DFT results

Task: estimate the r²SCAN result for MoIr3 (Pmmn).
Answer: interband ε2 at 0.5 eV 66, interband ε2 at 0.75 eV 49, interband ε2 at 1 eV 42, interband ε2 at 1.25 eV 56, interband ε2 at 1.5 eV 50 and interband ε2 at 2 eV 42

Task: estimate the r²SCAN result for Y4Mg3Co (P4/mmm).
Answer: interband ε2 at 0.5 eV 54, interband ε2 at 0.75 eV 39, interband ε2 at 1 eV 29, interband ε2 at 1.25 eV 21, interband ε2 at 1.5 eV 19 and interband ε2 at 2 eV 13

Q: What does r²SCAN give for ScIrPdGa (F-43m)?
A: The interband ε2 at 3 eV is 11 and the interband ε2 at 5 eV is 14.

Q: What does r²SCAN give for Ta2NbIr (Fm-3m)?
A: The interband ε2 at 0.5 eV is 36, the interband ε2 at 0.75 eV is 53, the interband ε2 at 1 eV is 52, the interband ε2 at 1.25 eV is 70, the interband ε2 at 1.5 eV is 47 and the interband ε2 at 2 eV is 43.

Task: estimate the r²SCAN result for ScFe4Sn (F-43m).
Answer: interband ε2 at 0.5 eV 92, interband ε2 at 0.75 eV 57, interband ε2 at 1 eV 31, interband ε2 at 1.25 eV 20, interband ε2 at 1.5 eV 24 and interband ε2 at 2 eV 27

Task: estimate the r²SCAN result for ordered LaGe1.5Si0.5 (Fmmm).
Answer: interband ε2 at 0.5 eV 70, interband ε2 at 0.75 eV 41, interband ε2 at 1 eV 30, interband ε2 at 1.25 eV 27, interband ε2 at 1.5 eV 23 and interband ε2 at 2 eV 15

Task: estimate the r²SCAN result for La2RuIn8 (P4/mmm).
Answer: interband ε2 at 0.5 eV 58, interband ε2 at 0.75 eV 44, interband ε2 at 1 eV 42, interband ε2 at 1.25 eV 41, interband ε2 at 1.5 eV 35 and interband ε2 at 2 eV 22

Task: estimate the r²SCAN result for Sr3La3Au4 (Amm2).
Answer: interband ε2 at 3 eV 3.6 and interband ε2 at 5 eV 6.9

Task: estimate the r²SCAN result for Ag2Nb3AsS6 (Amm2).
Answer: interband ε2 at 3 eV 14 and interband ε2 at 5 eV 12

Q: What does r²SCAN give for Pd5Pt6Al (Immm)?
A: The interband ε2 at 0.5 eV is 143, the interband ε2 at 0.75 eV is 80, the interband ε2 at 1 eV is 53, the interband ε2 at 1.25 eV is 41, the interband ε2 at 1.5 eV is 33 and the interband ε2 at 2 eV is 21.

Q: What does r²SCAN give for La2PtAuAl6 (P4mm)?
A: The interband ε2 at 3 eV is 15 and the interband ε2 at 5 eV is 8.6.

Task: estimate the r²SCAN result for Na2HgPb (Cmcm).
Answer: interband ε2 at 0.5 eV 20, interband ε2 at 0.75 eV 46, interband ε2 at 1 eV 46, interband ε2 at 1.25 eV 40, interband ε2 at 1.5 eV 28 and interband ε2 at 2 eV 19

Q: What does r²SCAN give for Ti2AgN (Cmcm)?
A: The interband ε2 at 0.5 eV is 67, the interband ε2 at 0.75 eV is 47, the interband ε2 at 1 eV is 38, the interband ε2 at 1.25 eV is 33, the interband ε2 at 1.5 eV is 29 and the interband ε2 at 2 eV is 18.

Q: What does r²SCAN give for Hf2PdAl2 (P4/mbm)?
A: The interband ε2 at 3 eV is 14 and the interband ε2 at 5 eV is 7.2.

Task: estimate the r²SCAN result for Sr2Ni2Ge (C2/c).
Answer: interband ε2 at 3 eV 8.7 and interband ε2 at 5 eV 5.6

Q: What does r²SCAN give for Cu2HfGa (P6_3/mmc)?
A: The interband ε2 at 0.5 eV is 15, the interband ε2 at 0.75 eV is 17, the interband ε2 at 1 eV is 16, the interband ε2 at 1.25 eV is 19, the interband ε2 at 1.5 eV is 22 and the interband ε2 at 2 eV is 22.